Computed values

* TaAs (I41md), +2% uniaxial strain along [100]: hybrid DFT (HSE06) calculated band-gap energy 0.00 eV
* Ni5AgCu4Sn2 (Cm, no. 8): hybrid DFT (HSE06) calculated band-gap energy 0.00 eV
* CuHg2GaSe4 (Ama2, no. 40): DFT-LDA calculated band-gap energy 0.00 eV
* CsInTe2 (Ama2, no. 40): r2SCANh calculated band-gap energy 2.36 eV [experiment: CsInTe2 (I4/mcm): band gap = 2.16 eV]
* Ta8Ru (I4/mmm, no. 139), biaxially strained by +3% in the (100) plane: DFT (r2SCAN) calculated band-gap energy 0.00 eV
* MnCo2Al (P4/mmm, no. 123): PBEsol+SOC calculated band-gap energy 0.00 eV
* Cd5Hg2Te7 (R3m, no. 160): Hartree-Fock calculated band-gap energy 6.38 eV
* Au5Ag (P-62m): HSEsol calculated band-gap energy 0.00 eV
* ordered CdW0.5Mo0.5N2 (P-6m2, no. 187): hybrid DFT (HSE06) calculated band-gap energy 0.00 eV
* WSBr4 (P-1), on the lattice of WSCl4: MS0 calculated band-gap energy 1.21 eV
* MgBe2Zn2S5 (R3m, no. 160), R3m ordering, 20% unlike pairs: hybrid DFT (HSE06) calculated band-gap energy 3.94 eV
* TcF6 (R-3, no. 148), under an applied pressure of 1 GPa: r2SCAN+D3(BJ) calculated band-gap energy 0.00 eV
* In4Ga2N5As (P3m1): DFT (r2SCAN) calculated band-gap energy 0.00 eV
* ordered Rb0.5K0.5P3 (I422, no. 97): GW (G₀W₀@r2SCAN) calculated band-gap energy 2.22 eV
* Ag2BiSbO4 (C2, no. 5): RS-DDH calculated band-gap energy 2.32 eV
* D024 TiPt3, +3.38% [0001]/[11-20] shear strain: hybrid DFT (HSE06) calculated band-gap energy 0.00 eV
* Cs2PbTe2 (Ibam, no. 72): DFT (PBEsol) calculated band-gap energy 1.57 eV
* Pb3SnZnTe5 (R3m, no. 160): HISS (remark: doubtful: the gap is so narrow that the bands may be crossed or inverted) calculated band-gap energy 0.11 eV
* Cs3H2F (Cmcm, no. 63): rSCAN calculated band-gap energy 2.97 eV
* C2H6Zn (P21/c, no. 14), under an applied pressure of 0.5 GPa: HSE06+D3(BJ) calculated band-gap energy 5.54 eV
* Pb4Hg3S6Se (R3m, no. 160): SCAN calculated band-gap energy 0.48 eV
* Mg3Pb3Se5Te (P3m1, no. 156): hybrid DFT (HSE06) calculated band-gap energy 1.45 eV
* TiTaFeRh (F-43m, no. 216): PBEsol+DMFT calculated band-gap energy 0.00 eV
* ordered ZrS0.2Se1.8 (P3m1, no. 156): HISS+SOC calculated band-gap energy 1.13 eV
* Pt4NiAg (P4/mmm, no. 123), ferromagnetic (100) planes stacked antiferromagnetically: BEEF-vdW calculated band-gap energy 0.00 eV
* Ba3HfMn2O9 (P3m1, no. 156): SCAN0 calculated band-gap energy 3.87 eV
* CaRhFeAsP (Imm2, no. 44): PBEsol+DMFT calculated band-gap energy 0.00 eV
* Ta3WAl12 (Immm): SCAN calculated band-gap energy 0.00 eV
* SrIn2O4 (I4/mmm): DSH calculated band-gap energy 3.09 eV [experiment: SrIn2O4 (tunnel structure, Pnma): band gap = 3.6 eV]
* PbH3F (Pnma): HSE12s calculated band-gap energy 5.70 eV
* C20H18 (C2, no. 5), biaxially strained by +1.2% in the (001) plane: HLE16 calculated band-gap energy 3.27 eV
* beta-NaC2N3: hybrid DFT (HSE06) calculated band-gap energy 6.07 eV